DFT results

We ran r²SCAN+rVV10 on an inhibitor layer of 1-hexene (bound by BuCHCH2 → C6H11* + ½ H2) on clean (111) facet of Cu (1.48 nm² slab cell, inhibitor loading 0.7 molecules/nm²) and found that its mean C-Cu bond length to the surface is 2.11 Å, its average Bader charge on each molecule's largest adsorbed fragment is -0.26 e and its change in the cell's dipole moment from the uninhibited surface (positive if its positive end points outward) is 0.50 e Å.